HSE run on V2HfScO6 (P1) finished: calculated energy gap = 1.71 eV
r²SCAN run on PtZrCa (P4/nmm) finished: C_abs/V of a small sphere in water (400–700 nm) = 22 μm²/μm³, C_abs/V of a small sphere in water (700–1350 nm) = 8.5 μm²/μm³
r²SCAN run on calcium fluorotitanate (C2/m) finished: formation enthalpy = -3.91 eV/atom
r²SCAN run on AgPd3S4 (P42/m) finished: real relative permittivity (n² − k²) at 633 nm = 11, imaginary part of the relative permittivity at 633 nm = 13
r²SCAN run on Al3Ag (P2/c) finished: resistivity–mean free path product along the worst axis = 8.86 ×10⁻¹⁶ Ω m²
r2SCAN shifted to the HSE06 gap run on PtBa2O3 (Immm) finished: refractive index extrapolated to infinite wavelength = 2.25, high-frequency dielectric constant ε_∞ = 5.05, refractive index at a wavelength of 589 nm = 2.40, long-wavelength refractive-index anisotropy = 0.116, refractive-index anisotropy at 589 nm = 0.218, direct optical absorption onset E_onset at 1 μm⁻¹ = 2.33 eV
r2SCAN+U run on K5NaCe2S6O24 (C2/m) finished: principal EFG component V_zz at the Na site = 0.59 ×10²¹ V/m², EFG asymmetry (Na) = 0.23, Na quadrupolar coupling constant C_Q (absolute value) = 1.50 MHz, highest nuclear quadrupole resonance frequency of sodium = 0.754 MHz
r²SCAN run on Pd12ZrY3 (P4/mmm) finished: C_abs/V of a small sphere in water (400–700 nm) = 8.0 μm²/μm³, C_abs/V of a small sphere in water (700–1350 nm) = 3.7 μm²/μm³
r2SCAN+rVV10 run on C14H13CuN5O2 (P-1) finished: electron effective mass m_n* (density of states) = 16 m0, conduction band effective density of states N_c at 300 K = 1.6e+21 cm⁻³, energy of the next same-spin conduction band above the lowest conduction band = 0.73 eV, hole mass = 6.4 m0, effective hole mass for density of states calculations = 5.8 m0, effective density of states in the valence band at 300 K = 3.5e+20 cm⁻³
r²SCAN run on MgYCa2S4 (P2/m) finished: real relative permittivity (n² − k²) at 633 nm = 1.7, imaginary part of the relative permittivity at 633 nm = 0.87
r2SCAN+rVV10 run on BiScCa (I4/mmm) finished: mean Bader effective charge Q_B of Ca = 1.35 e, mean Bader effective charge Q_B of Sc = 0.75 e, mean Bader effective charge Q_B of Bi = -2.09 e
r2SCAN+U run on CaFe3O13P3 (P2_1/m) finished: depth of the opposite-spin VBM below the overall VBM = 0.03 eV, opposite-spin CBM relative to the overall CBM = 0.66 eV
HSE run on TeSO4 (C2/c) finished: calculated minimum direct band gap = 3.86 eV, calculated energy gap including spin-orbit interaction = 3.69 eV, calculated spin-orbit-corrected direct band-gap energy = 3.86 eV
r²SCAN run on AuYO (P4/nmm) finished: compression modulus = 98 GPa
r²SCAN run on LaPd8Bi2 (Immm) finished: number of electrons in occupied 5d states per La atom = 1.9, centre of gravity of the occupied La 5d states with respect to the Fermi energy = -2.98 eV, number of electrons in occupied 4f states per La atom = 0.2, centre of gravity of the occupied La 4f states with respect to the Fermi energy = -2.24 eV, number of electrons in occupied 4d states per Pd atom = 9.4, centre of gravity of the occupied Pd 4d states with respect to the Fermi energy = -2.70 eV
r²SCAN run on CuCs2F4 (I4/mmm) finished: effective density of states in the valence band at 300 K = 1.3e+21 cm⁻³, separation of the two highest valence bands in the VBM spin channel = 0.95 eV, splitting between the highest spin-up and highest spin-down valence states = 0.65 eV